Simulation summary

[r2SCAN] Al3BC3 (Imm2), (011) slab (remark: perhaps lowered by a distortion): surface energy = 1.78 J m⁻²
[r2SCAN+rVV10] CsS5Sc3 (C2/m), (20-1) slab (remark: may be polar): surface energy = 0.61 J m⁻²
[r2SCAN] C2HfTa2 (Immm), (103) slab: surface energy = 2.24 J m⁻²
[r2SCAN+rVV10] InMgS4Sc (P4_122), (110) slab (remark: may be polar): surface energy = 0.87 J m⁻²
[r2SCAN] Be7C2N2 (P-4m2), (201) slab: surface energy = 1.77 J m⁻²
[r2SCAN+rVV10] Nb5WTe4 (Cmmm), (010) surface: surface energy = 0.25 J m⁻²
[r2SCAN] L12 GeNi3 (Pm-3m), (110) slab: surface energy = 2.15 J m⁻²
[r2SCAN] HfO5Sc2 (C2/c), (11-2) slab: surface energy = 1.32 J m⁻²
[r2SCAN] tetragonal triiron boride (I-4), (110) slab: surface energy = 2.34 J m⁻²
[r2SCAN] Cs3SnTe3 (C2/c), (11-1) slab (remark: may be polar): surface energy = 0.22 J m⁻²
[r2SCAN] BeNbNi6 (Pm-3m), (110) slab: surface energy = 2.62 J m⁻²
[r2SCAN] HfN3Ti2 (Pnma), (203) slab: surface energy = 1.53 J m⁻²
[r2SCAN] Mn31N32Re (Pm-3m), (110) slab: surface energy = 1.57 J m⁻²
[r2SCAN] InMoO12P3 (R-3), (01-12) slab: surface energy = 0.70 J m⁻²
[r2SCAN] Ti3B20O6N20 (P1), (0001) surface: surface energy = 0.06 J m⁻²
[r2SCAN] Hf3O23Zr9 (P1), (010) slab (remark: may be polar): surface energy = 1.44 J m⁻²